Calculated properties

We ran DFT (r2SCAN) on the Cl-H pair (Cl_S–H_i) in 2H-tungsten(IV) sulfide (2H polytype, at the measured lattice, charge -1, Cs symmetry, local vibrational mode: the 4th highest of 5, mostly of atoms other than the defect's H, in a phonon gap) (remark: its lab check passed, but had no case like this) and found that its ν_harm is 263 cm^-1 and its harmonic frequency for ³⁷Cl substituted for ³⁵Cl on a single Cl atom 2.06 Å from the defect H is 257 cm^-1.

We ran PBE0-D3(BJ)/SMD//B3LYP-D4 on the reaction in which H2O2 in water oxidizes the cadmium–tellurium bond of the CdTe model cluster Cd(OH)(H2O)2-TeH (3 additional explicit water molecules, 1 M etchant, stepwise oxidation) (remark: this method missed its lab check; a structure keeps a stray imaginary mode; includes the metal's uptake of water; the metal may hold too few waters) and found that its free energy of the pre-reaction complex with respect to the isolated reactants at 25 °C is -7.8 kJ/mol, its Gibbs energy of the first transition state relative to the separated reactants (Te-O forms, O-O breaks and H transfer, 25 °C) is 63.5 kJ/mol, its free energy of the first intermediate with respect to the isolated reactants, after oxidant splitting with the bond intact and no new non-aqua group on the metal, 25 °C is -172.6 kJ/mol, its ΔG(separated reactants → TS2) at 25 °C (H transfer) is -176.2 kJ/mol, its ΔG_rel of the 2nd intermediate vs. free reactants (intact bond, cleaved oxidant, only water or nothing newly bound to the metal), 25 °C is -174.4 kJ/mol and its relative Gibbs energy of the third transition state (Cd-O bond formation, 25 °C, separated reactants = 0) is -157.2 kJ/mol.

When anatase TiO2 (I41/amd) with W on 6.25% of the Ti sites (1.8×10²¹ cm⁻³) (periodic array of neutral dopants, at the undoped r2SCAN lattice, no spin-orbit coupling) is calculated with DFT (r2SCAN) (remark: not checked against measurements), the cell volume times rms matrix element of the dopant potential between conduction states separated by 0.66 Å⁻¹ and lying 0.12 eV from the band edge is 72 eV Å³.

We ran PBEsol on r2SCAN geometries on a Be substitutional on Ta in Ta4N5 (I4/m, tetragonal) (remark: not checked against measurements) and found that its solution energy of Be relative to bulk Be and bulk Ta is 1.78 eV.

We ran r2SCAN+rVV10 on a surface Cu atom (bonded to 8 Cu, and to Zn of the adsorbate; level with the adsorbate-free surface's top heavy atom; one of 4 alike) beside the adsorbed product of the step ZnEt2 → ZnEt* + Et* on clean (100) surface of copper (areal coverage of 0.99 per square nanometer) (remark: the product may have lower forms) and found that its d_min(Cu–Cu) is 2.49 angstrom, its maximum Cu–Cu bond length is 2.52 angstrom and its surface–adsorbate Cu–Zn bond length is 2.51 angstrom.

We ran rev-vdW-DF2 on the band of the bend of OH bonded to three Mo (mixed with the Mo-O stretch of OH bonded to three Mo; the lower in wavenumber of 2 such; one mode per cell) at the reacting site after the step H2O → OH* + H* (H2O dissociates at a bond to H) on Mo(110) covered by half a monolayer of O in 3-fold hollow sites with (2×1) periodicity (1.1 nm² surface cell) (remark: such values missed their lab check in r2SCAN+rVV10; the product may have lower forms) and found that its ν̃_harm is 589 cm^-1.

When the gas-phase oxidative addition of CH4 to RhH(PF3)3 to form RhH2(CH3)(PF3)3 is calculated with PBE0-D3(BJ)//ωB97X-D3(BJ) (remark: the same calculation in ωB97M-V missed its lab check on transition metals' reaction enthalpies), the molar reaction enthalpy ΔrH at T = 298 K is 44.2 kJ/mol.

When the NH3-assisted aqueous-phase reaction Ge(GeH3)3-GeH3 + H2O (Ge–Ge cleavage, Ge cluster model) (1 M etchant, +3 explicit H2O, direct reaction, no adduct formed) is calculated with ωB97M-V/C-PCM//B3LYP-D4 (remark: this method missed its lab check; the change with temperature is unreliable; ωB97M-V's barriers for Ge and SiGe are far above those from measured etch rates), the per-bond log10 TST rate (rate in s⁻¹) for 1 M etchant at T = 80 °C is -11.8.

We ran DFT (r2SCAN) on F on O's site in amorphous In-Ga-Zn oxide (In:Ga:Zn = 3:1:1) (at an O site originally bonded to Ga at 1.85 Å, Ga at 1.95 Å, In at 2.16 Å) (remark: a learned potential made the glass; not checked against measurements; one site in one model) and found that its Fermi level, counted upwards from the conduction band minimum, at which the ion takes two electrons and parts into a neutral O vacancy and a distant ion (charge +1) is 1.43 eV.

When Zn/Ta(110), single adatom at a close-packed step is calculated with transition-state theory on PBEsol (remark: the same calculation in r2SCAN+rVV10 missed its lab check on barriers), the hop frequency per pathway along the bottom of the step at 25 °C is 9.1e+07 s⁻¹, the hop frequency per pathway along the bottom of the step at 100 °C is 6.8e+08 s⁻¹, the hop frequency per pathway along the bottom of the step at 250 °C is 6.8e+09 s⁻¹ and the hop frequency per pathway along the bottom of the step at 400 °C is 2.4e+10 s⁻¹.

We ran LAK on r2SCAN geometries on an O atom (bonded to 3 Ga; 3.73 Å from the defect) at interstitial H (charge -1; as a hydroxyl; nearest metals Ga at 2.2 Å, Zn at 2.4 Å, Zn at 2.5 Å, Ga at 2.5 Å and Zn at 2.6 Å) in amorphous oxide with a metal composition of In:Ga:Zn = 1:2:1 (remark: such values missed their lab check; a learned potential made the glass; metals trap two of the electrons, and in HSE06 such forms are almost never as stable as charge +1; includes a lasting rearrangement of the glass) and found that its electric quadrupole coupling constant C_Q of the O-17 nucleus is 5.22 MHz.

When vacancy-mediated Cr diffusion in niobium disilicide (P6222, hexagonal) (occupying the Nb lattice site, associated with a missing Nb atom) is calculated with DFT (r2SCAN) (remark: this method missed its lab check; an upper bound), the activation energy of diffusion at a fixed vacancy concentration is 4.74 eV.

When the F-Ti pair (F_C–Ti_Si) in 4H-carborundum (energetically preferred configuration in each charge state) is calculated with DFT (r2SCAN) (remark: not checked against measurements), the lowest principal value of the force dipole tensor at defect charge q = +1, Fermi level at the top of the valence band (positive when it dilates the crystal) is 1.9 eV, the intermediate principal value of the force dipole tensor (elastic dipole, positive for dilation of the crystal) in the +1 charge state, EF at the valence band top is 9.2 eV and the largest principal value of the elastic dipole tensor in charge state +1 with the Fermi level at the VBM (positive for lattice expansion) is 21.1 eV.

When a vacuum-separated Hf0.5Zr0.5O2 (011) slab containing 8 cation planes and constructed from the non-centrosymmetric orthorhombic structure (space group Pca2_1) (-1.5% in-plane biaxial strain, no adsorbates, polar axis along [001], Hf and Zr on alternating planes) is calculated with r2SCAN+rVV10 (remark: this method missed its lab check; it may have no barrier to the lower form; only metastable), the cation layer 7–8 spacing change vs. bulk (layer 1 at the positive polar face) is -16.5 %.

When hydrolytic cleavage of the germanium–silicon bond of the SiGe model compound GeH3-SiH3 by H3O⁺ in aqueous acid (1 M etchant, +3 explicit H2O, direct reaction, no adduct formed) is calculated with PBE0-D3(BJ)/SMD//B3LYP-D4 (remark: this method missed its lab check), the free energy of the pre-reaction complex with respect to the isolated reactants at 25 °C is 30.5 kJ/mol, the ΔG‡ relative to separated reactants (Ge–O forming, Ge–Si breaking, 2 H transfers, 25 °C) is 195.3 kJ/mol and the Gibbs free energy change from the separated reactants to the product complex at 25 °C is 37.6 kJ/mol.

When Mg on Hf's site next to Ta on Hf's site in monoclinic HfO2 (P21/c) (charge -2, spin 1/2, about C1 symmetry, nucleus: O with 3 Hf at 2.11 to 2.26 Å and 1 Ta at 2.21 Å, 2.21 Å from the atom with the most spin) is calculated with PBEsol on HSE06 geometries, the ¹⁷O Fermi contact term is 1.20 MHz, the anisotropic ¹⁷O hyperfine coupling constant b (A∥ = a + 2b) is -3.91 MHz and the net spin within the atom's Voronoi cell is 0.044 electrons.